Computed values

Li2Ba2SbBi (P-6m2) by TASK => calculated minimum direct energy gap 1.956 eV
In3Se2S2 (C2/m), (010) surface plane, 9.6 Å thick by r2SCAN+D3(BJ)-ATM => calculated band gap Eg 0.00 eV
ZnNiPtTi (I-4m2), (100) surface plane, 3.8 Å thick by rMS-RPBEl (remark: doubtful) => E_vac − EF 4.37 eV
Li2MnI5 (Cm), neutral I vacancy (site 1 of 4), 32-atom cell by r²SCAN => average outward movement of the atoms coordinating the defect site 1.162 Å, largest displacement of a host atom 1.371 Å
Sc5HfN6 (C2/m), Mo substituting for Sc (site 1 of 3), 1 in 15 by HSE => electronic density of states near the Fermi level (within about 0.4 eV) 0.115 states/eV per atom
PtV3Hf2 (R-3m) by r2SCAN+rVV10+SOC => electronic density of states near the Fermi level (within about 0.4 eV) 0.791 states/eV per atom
MgTa2N4 (Cmcm), neutral N vacancy (next to 4 Ta), 42-atom cell by PBEsol0 (remark: doubtful) => total spin moment ms of the cell 0.500 μB, largest atomic spin magnetic moment 0.032 μB
MoV2O6 (P4_2/mnm), (001) surface plane, 16.5 Å thick by GGA-PBEsol (remark: doubtful) => E_vac − EF 4.41 eV